DFT results

the study of a defect in DD-RSH-CAM (with r²SCAN's lattice and size correction) run on Li4Mg24Zn8Hf3O40 (P1), O vacancy finished: defect's deepest level by DD-RSH-CAM, from the nearer band edge = 3.02 eV, anion vacancy's donor level below the conduction-band bottom, by DD-RSH-CAM = 2.80 eV
the study of a defect in DD-RSH-CAM (with r²SCAN+rVV10's lattice and size correction) run on Al4PS2Br5 (Cmc21), Br vacancy finished: defect's deepest level by DD-RSH-CAM, from the nearer band edge = 2.05 eV
the study of a defect in DD-RSH-CAM (with r²SCAN's lattice and size correction) run on hexagonal Ba7H12F2 (No. 174), vacancy on the hydrogen sublattice finished: defect's deepest level by DD-RSH-CAM, from the nearer band edge = 1.57 eV, anion vacancy's donor level below the conduction-band bottom, by DD-RSH-CAM = 1.57 eV